DFT results

At the DFT-r2SCAN level, hexagonal V2Ni3Si [P63/mmc, hexagonal] shows a magnetization M of 0.65 μB/atom.

At the r²SCAN+U+rVV10 level, monoclinic MnC2O4·2H2O [C2/c, monoclinic] shows a maximum integrated spin magnetization within an atomic sphere of 4.28 μB.

According to r²SCAN+rVV10, monoclinic C15H13N5O2 [Pc, monoclinic] has an average volume per atom of 9.8 Å³/atom.

At the r²SCAN+SOC level, orthorhombic Fe4ZnAl [Cmcm, orthorhombic] shows an anisotropy constant K of 0.39 MJ/m³, a magneto-crystalline anisotropy energy E_MCA of 0.045 meV per magnetic atom, an anisotropy field B_a of 0.61 T, a dimensionless magnetic hardness (κ) of 0.44, an upper bound on (BH)_max of 474 kJ/m³ and a magnetization due to electron spin of 1.58 T.